Formula	Case	Functional	Remark	Result
Cu (111), bare	reaction Ru(tmm)(CO)3 → Ru(tmm)(CO)2* + CO* (Ru(tmm)(CO)3 = tricarbonyl(trimethylenemethane)ruthenium) at a full inhibitor layer of HCOOH (bound by HCOOH → CHO2* + ½ H2; 6.7 per nm²), supercell area of 1.48 nm²	r2SCAN+rVV10	not checked against measurements; a lower path may exist; from a constrained structure, not a true saddle; the inhibitors move aside, over an unknown barrier	transition-state energy (relative to the separated reactants) 1.15 eV; activation barrier (from the adsorbed state) 1.71 eV; shift of the transition-state energy by the inhibitor (inhibited less uninhibited surface, each at its best site) 1.78 eV
amorphous HfO₂ with 6.7 OH/nm²	reaction C6H15Si* + H2O → C6H16OSi + H* at a full inhibitor layer of butyl(dimethylamino)dimethylsilane (bound by SiMe2(nBu)(NMe2) + H* → SiC6H15* + C2H7N; 2.5 per nm²), supercell area of 1.19 nm²	HSE06-D3(BJ)//r2SCAN+rVV10	r2SCAN+rVV10 missed its lab check on layers' densities and losses; one patch of a glass that a learned potential made; the saddle may be that of another motion	activation barrier (from the adsorbed state) 1.23 eV; transition-state energy (relative to the separated reactants) 0.34 eV
amorphous SiO₂ with 4.1 OH/nm²	MoCl5 adsorbed on a full inhibitor layer of (dimethylamino)dimethyl(3,3,3-trifluoropropyl)silane (bound by SiMe2(C2H4CF3)(NMe2) + H* → SiC5H10F3* + C2H7N; 2.1 per nm²), 10 Pa gas pressure, 1.45 nm² cell	transition-state theory on optB88-vdW//r2SCAN+rVV10	not checked against measurements; one patch of a glass that a learned potential made; the slab has a lower form; with estimated vibrations	log10 of the equilibrium fractional coverage by the intact molecule, ignoring reactions (400 °C) -7.5
W (110), bare	reaction C5H14NSi* → CH2* + C4H12NSi* at a full inhibitor layer of (dimethylamino)trimethylsilane (bound by SiMe3(NMe2) → SiC5H14N* + ½ H2; 2.0 per nm²), supercell area of 1.48 nm²	rev-vdW-DF2//r2SCAN+rVV10	r2SCAN+rVV10 missed its lab check on layers' densities and losses	activation barrier 0.16 eV
Ru (0001), bare	bis(cyclopentadienyl)dimethylhafnium adsorbed on a full inhibitor layer of butanal (bound by butanal → C4H7O* + ½ H2; 3.8 per nm²), supercell area of 1.57 nm²	transition-state theory on rev-vdW-DF2//r2SCAN+rVV10	not checked against measurements; with estimated vibrations	Arrhenius activation energy of molecular desorption (250 °C) 0.50 eV; log10 of the rate constant of molecular desorption in s⁻¹ (150 °C) 11.8; log10 of the rate constant of molecular desorption in s⁻¹ (250 °C) 13.0
TiN (100), bare	tricarbonyl(1,3-cyclohexadiene)ruthenium adsorbed on a full inhibitor layer of 3-hexyne (bound by hexyne → C6H9* + ½ H2; 2.8 per nm²), supercell area of 1.78 nm²	transition-state theory on optB88-vdW//r2SCAN+rVV10	not checked against measurements; with estimated vibrations	log10 of the rate constant of molecular desorption in s⁻¹ (150 °C) 11.4
amorphous Si3N4 with 4.3 NH2 and 4.3 NH per nm²	reaction Ru(tmm)(CO)3 → Ru(tmm)(CO)2* + CO (Ru(tmm)(CO)3 = tricarbonyl(trimethylenemethane)ruthenium) at a full inhibitor layer of 1,2-ethanedithiol (bound by ethanedithiol + NH2* → C2H5S2* + NH3; 3.4 per nm²), less one molecule per cell,, 1.16 nm² cell	optB88-vdW//r2SCAN+rVV10	not checked against measurements; its edge-sharing tetrahedra may be unusually reactive; one patch of a glass that a learned potential made; the reference layer relaxed to a lower form; the slab has a lower form	reaction energy (from the separated reactants to the adsorbed products) 0.33 eV; reaction energy (from the separated reactants to the separated products) 0.58 eV